Calculated properties

The (100) surface of ZrFeNiSi2 (I-4m2) (3.7 Å film) was studied in PBEsol, where its work function Φ equals 4.38 eV.

Within rev-vdW-DF2, PtMnSe3S (Pm) is found to have a bulk modulus K of 48 GPa.